{"formula": "Sr5Nb3VO15", "sg": "P3m1, #156", "xc": "DFT-PBEsol", "formation energy [eV per atom]": -3.00}
{"formula": "Fe3Co2Pd", "sg": "P4/mmm, #123", "xc": "DFT-r2SCAN", "remark": "doubtful: it includes the strain energy of another functional's geometry", "formation energy [eV per atom]": -0.14}
{"formula": "Ti4AuN3", "sg": "P6_3/mmc, #194", "xc": "r²SCAN+SOC", "remark": "doubtful: it includes the strain energy of another functional's geometry", "formation energy [eV per atom]": -1.60}
{"formula": "TiAuAl", "sg": "P6_3/mmc, #194", "xc": "DFT-HSE06", "remark": "doubtful: it includes the strain energy of another functional's geometry", "formation energy [eV per atom]": -0.52}
{"formula": "Pu2RuOsB8", "sg": "Amm2", "xc": "DFT-PBEsol", "remark": "not the ground state", "formation energy [eV per atom]": -0.60}
{"formula": "Hf2ZrTi3Sn3", "sg": "Amm2, #38", "xc": "BLYP", "remark": "doubtful: it includes the strain energy of another functional's geometry", "formation energy [eV per atom]": -0.18}
{"formula": "CoCu3", "sg": "P-6m2", "xc": "AM05", "remark": "doubtful: it includes the strain energy of another functional's geometry", "formation energy [eV per atom]": 0.09}
{"formula": "PdAuIn2", "sg": "P4/mmm, #123", "xc": "DFT-PBEsol", "formation energy [eV per atom]": -0.31}
{"formula": "ZrSn2SSe5", "sg": "Cm, #8", "case": "atomically thin sheet, layer count 1", "xc": "PET-OMat-S (machine-learned potential)", "remark": "doubtful: it includes the strain energy of another functional's geometry", "formation energy [eV per atom]": -0.65}
{"formula": "Cu6InO8", "sg": "Fm-3m", "xc": "DFT-r2SCAN", "formation energy [eV per atom]": -0.89}
{"formula": "SrAu3", "sg": "R-3m, #166", "xc": "DFT-r2SCAN", "formation energy [eV per atom]": -0.58}
{"formula": "Rb2CdF2Cl2", "sg": "I4/mmm, #139", "xc": "DFT-PBEsol", "formation energy [eV per atom]": -2.12}
{"formula": "CsGaSe2", "sg": "C2/c, #15", "xc": "DFT-HSE06", "formation energy [eV per atom]": -1.12}
{"formula": "Mg4IrNiIn2", "sg": "P-6m2, #187", "xc": "DFT-HSE06", "formation energy [eV per atom]": -0.28}
{"formula": "LaZrCu", "sg": "Cmcm, #63", "xc": "DFT-HSE06", "remark": "doubtful: it includes the strain energy of another functional's geometry", "formation energy [eV per atom]": -0.02}
{"formula": "Sn2GeTe4", "sg": "C2/m, #12", "xc": "DFT-r2SCAN", "formation energy [eV per atom]": -0.13}